According to DFT-r2SCAN, AlCo3 (space group R-3m, #166) has a density of 7.475 g/cm³, a mean distance to the nearest neighbour of 2.499 Å, a lattice constant a of 5.015 Å, a lattice constant c of 18.70 Å and a mean distance from the Al site to its 12 nearest neighbours of 2.522 Å.

As measured, unstrained TaC (cubic, Fm-3m) has a density of 14.5 g/cm³ (293 K). At the DFT-r2SCAN level, rock-salt TaC (space group Fm-3m) (+0.8% uniaxial strain along [110]) shows a density of 14.37 g/cm³, a mean distance to the nearest neighbour of 2.229 Å, a shortest distance from Ta to its first shell of neighbours of 2.229 Å, a longest distance from Ta to its first shell of neighbours of 2.237 Å and a mean transverse strain of -0.183 %.

At the DFT-r2SCAN level, RhAl2 (space group I4/mmm, #139) shows a density of 6.222 g/cm³, a mean distance to the nearest neighbour of 2.608 Å, a lattice constant a of 3.174 Å, a lattice constant c of 8.311 Å and a mean distance from the Rh site to its 14 nearest neighbours of 2.801 Å.

According to DFT-r2SCAN, CuAg6Sn2 (space group P-62m, #189) has a density of 9.457 g/cm³, a mean distance to the nearest neighbour of 2.757 Å, a lattice constant a of 7.977 Å, a lattice constant c of 3.021 Å and a mean distance from the Sn site to its 9 nearest neighbours of 2.980 Å.

As measured, CuSO4 (chalcocyanite, Pnma) has a density of 3.89 g/cm³ (calculated from the cell, X-ray cell). At the DFT-r2SCAN level, CuSO4 (space group I-4, #82) shows a density of 3.502 g/cm³, a mean distance to the nearest neighbour of 1.554 Å, a lattice constant a of 5.551 Å, a lattice constant c of 4.912 Å and a mean distance from the Cu site to its 4 nearest neighbours of 1.938 Å.

At the DFT-HSE06 level, FrRb2NbTe4 (space group I-42m, #121) shows a density of 4.412 g/cm³, a mean distance to the nearest neighbour of 3.026 Å, a lattice constant a of 8.918 Å, a lattice constant c of 9.440 Å and a mean distance from the Nb site to its 4 nearest neighbours of 2.615 Å.

At the DFT-PBEsol level, Mn4Ru2Pd2CoNi3 (space group I4mm, #107) shows a density of 9.702 g/cm³, a mean distance to the nearest neighbour of 2.524 Å, a lattice constant a of 3.780 Å, a lattice constant c of 20.84 Å and a mean distance from the Ru site to its 13 nearest neighbours of 2.692 Å.

According to rev-vdW-DF2, MoPt2Se3Te3 (space group Cm, #8) has a density of 8.658 g/cm³, a mean distance to the nearest neighbour of 2.598 Å, a lattice constant a of 20.30 Å, a lattice constant b of 3.780 Å, a lattice constant c of 5.529 Å and a β of the conventional cell of 90.77 °.

According to DFT-r2SCAN, YbAg2 (space group Fd-3m, #227) has a density of 10.19 g/cm³, a mean distance to the nearest neighbour of 2.981 Å, a lattice constant a of 7.973 Å and a mean distance from the Ag site to its 6 nearest neighbours of 2.819 Å.

According to rev-vdW-DF2, VSnNbS6 (space group R3, #146) has a density of 4.075 g/cm³, a mean distance to the nearest neighbour of 2.374 Å, a lattice constant a of 6.183 Å, a lattice constant c of 16.80 Å and a mean distance from the Sn site to its 6 nearest neighbours of 2.636 Å.

According to DFT-r2SCAN, HfRu3N4 (space group C2/m, #12) has a density of 10.82 g/cm³, a mean distance to the nearest neighbour of 2.126 Å, a lattice constant a of 11.78 Å, a lattice constant b of 3.105 Å, a lattice constant c of 4.953 Å and a β of the conventional cell of 114.4 °.

According to DFT-HSE06, ZnGeO3 (space group R-3c) has a density of 6.542 g/cm³, a mean distance to the nearest neighbour of 1.906 Å, a lattice constant a of 5.034 Å, a lattice constant c of 12.91 Å and a mean distance from the Ge site to its 6 nearest neighbours of 1.898 Å.

According to DFT-PBEsol, Pu4BiP3 (space group Pm-3m, #221) has a density of 10.90 g/cm³, a mean distance to the nearest neighbour of 2.898 Å, a lattice constant a of 5.796 Å and a mean distance from the P site to its 6 nearest neighbours of 2.898 Å.

At the DFT-PBEsol level, CuGaTi2Se6 (space group R3, #146) shows a density of 5.828 g/cm³, a mean distance to the nearest neighbour of 2.497 Å, a lattice constant a of 6.367 Å, a lattice constant c of 17.11 Å and a mean distance from the Se site to its first shell of neighbours of 2.548 Å.

According to DFT-HSE06, Cs2AuAs (space group Cmcm, #63) has a density of 5.887 g/cm³, a mean distance to the nearest neighbour of 3.118 Å, a lattice constant a of 11.19 Å, a lattice constant b of 7.878 Å, a lattice constant c of 6.881 Å and a mean distance from the As site to its 2 nearest neighbours of 2.502 Å.

According to r2SCAN+rVV10, CdCuMg2O4 (space group Pmm2) has a density of 5.043 g/cm³, a mean distance to the nearest neighbour of 2.007 Å, a lattice constant a of 5.470 Å, a lattice constant b of 5.476 Å, a lattice constant c of 3.172 Å and a mean distance from the Cu site to its 4 nearest neighbours of 1.933 Å.